Cu6SbAsS8 (Pm), +2.4% biaxial strain in the (100) plane, other dimensions held by PBE -> density of states within about 0.4 eV of the Fermi level 0.382 states/eV per atom, mean in-plane stress, positive in tension 3.481 GPa